When germanium-doped Hf0.5Zr0.5O2 in the polar Pca2_1 phase, Ge on 6.25% of cation sites ((001)-oriented film at -3% biaxial strain, single Hf15Zr15Ge2O64 special quasirandom structure) is calculated with r2SCAN+rVV10, the average effective coordination number of Ge is 4.8, the mean bond distance of Ge to its bonded neighbours is 1.856 angstrom, the average effective coordination number of Hf is 6.8, the mean bond distance of Hf to its bonded neighbours is 2.108 angstrom, the average effective coordination number of Zr is 6.7 and the mean bond distance of Zr to its bonded neighbours is 2.122 angstrom.